Simulation summary

scalar-relativistic ωB97M-V gives the Ca + Rb system (two neutral atoms in free space) (lowest state found, head-on (180° c.m. scattering), c.m. energies) (remark: not checked against measurements) a classical turning point at 1 eV of 2.980 Å, a classical turning point at 3 eV of 2.338 Å, a classical turning point at 10 eV of 1.831 Å, a classical turning point at 30 eV of 1.461 Å, a classical turning point at 100 eV of 1.099 Å and a classical turning point at 300 eV of 0.816 Å.

RPBE//r2SCAN+rVV10 gives the reaction Si-H* + AlMe2Cl → Si-AlMeCl* + CH4 (ligand exchange on a hydrogen-ended surface) on hydrogen-passivated Si(100)-2×1 surface with one H bonded to each dimer Si atom (in-plane supercell area of 1.18 nm²) (remark: not checked against measurements) an adsorption energy E_ads of the reactant (negative = exothermic) of 0.19 eV, a ΔE_rxn (separated reactants → separated products) of -0.36 eV, an energy change on going from infinitely separated reactants to surface-bound products, before any desorb of -0.14 eV and a desorption energy of the gaseous byproduct of -0.22 eV.

r2SCAN+rVV10 gives indium-doped Al0.83Sc0.17N, hexagonal BN-like polymorph with planarity enforced, 2.08% cation-site doping (unstressed, disorder represented by a single Al39Sc8InN48 quasirandom cell) (remark: not checked against measurements) a ΔE vs. wurtzite (B4) of 157.7 meV per formula unit.

LC-ωPBE-D3(BJ)/SMD//B3LYP-D4 gives the aqueous cleavage of the Si-N bond of Si(NHSiH3)3-NH2 (a cluster model of silicon nitride) by H3PO4 (3 further explicit waters, etchant at 1 mol/L, associative path) (remark: this method missed its lab check; the change with temperature is unreliable; ωB97M-V's Si-N barriers are far below those from measured etch rates) a log10 k (Eyring, per bond, k in s⁻¹, 80 °C, 1 M etchant) of 8.1 and a log10 k (Eyring, per bond, k in s⁻¹, 160 °C, 1 M etchant) of 7.8.